At the DFT-r2SCAN level, ScNi2B2 (space group C2/c) shows a real part of the dielectric function at 633 nm of 0.71 and an imaginary part of the relative permittivity at 633 nm of 18.
At the DFT-r2SCAN level, Sr2Ag4In5 (space group Fmmm) shows a real part of the dielectric function at 633 nm of -9.6 and an imaginary part of the relative permittivity at 633 nm of 14.
According to DFT-r2SCAN, Hf5Sn3Ge (space group P63/mcm) has a real part of the dielectric function at 633 nm of 6.6 and an imaginary part of the relative permittivity at 633 nm of 21.
According to DFT-r2SCAN, Ti5Mn4Ru (space group P4/mmm) has a real part of the dielectric function at 633 nm of 5.8 and an imaginary part of the relative permittivity at 633 nm of 18.
According to DFT-r2SCAN, Mg2HfPd9 (space group P4/mmm) has a real part of the dielectric function at 633 nm of 13 and an imaginary part of the relative permittivity at 633 nm of 25.
At the DFT-r2SCAN level, Ni2PtAl (space group P4/mmm) shows a real part of the dielectric function at 633 nm of -8.4 and an imaginary part of the relative permittivity at 633 nm of 31.
At the DFT-r2SCAN level, Sr2RhZn4Ga3 (space group P-4m2) shows a real part of the dielectric function at 633 nm of -6.0 and an imaginary part of the relative permittivity at 633 nm of 16.
At the DFT-r2SCAN level, Cr3Fe (space group Cmmm) shows a real part of the dielectric function at 633 nm of 14 and an imaginary part of the relative permittivity at 633 nm of 23.
According to DFT-r2SCAN, Ca4IrSn (space group C2/c) has a real part of the dielectric function at 633 nm of 0.58 and an imaginary part of the relative permittivity at 633 nm of 14.
According to DFT-r2SCAN, Ag5F (space group Cmmm) has a real part of the dielectric function at 633 nm of -6.8 and an imaginary part of the relative permittivity at 633 nm of 4.4.
At the DFT-r2SCAN level, IrPtZn2 (space group P4/mmm) shows a real part of the dielectric function at 633 nm of -5.5 and an imaginary part of the relative permittivity at 633 nm of 19.
According to DFT-r2SCAN, Ba2Zn3Si4 (space group C2/m) has a real part of the dielectric function at 633 nm of 6.0 and an imaginary part of the relative permittivity at 633 nm of 20.